Computed values

Within r²SCAN, Sc6Mg5Tl [Cmmm, orthorhombic] is found to have an EFG Vzz (Tl) of -3.05 ×10²¹ V/m² and a (Vxx − Vyy)/Vzz at the Tl site of 0.04.
Mn3Pt [P-4m2, tetragonal] was studied in r²SCAN, where its mean imaginary part of the interband dielectric function from 800 to 2500 nm equals 25.
Within r2SCAN+rVV10, Ba2SiP2 [P2_1/c, monoclinic] is found to have an average Bader volume of Ba of 27.7 Å^3, an average Bader volume of Si of 16.6 Å^3 and an average Bader volume of P of 36.1 Å^3.
Within r²SCAN, Ti5Ru6Zn [Immm, orthorhombic] is found to have a ħω_p of 3.93 eV, an rms Fermi velocity ⟨v_F²⟩^(1/2) of 4.17 ×10⁵ m/s, a ρ0λ product of 15.0 ×10⁻¹⁶ Ω m², an ωp,min of 3.59 eV, a Drude plasma energy (maximum over directions) of 4.43 eV and a best-axis ρλ of 12.6 ×10⁻¹⁶ Ω m².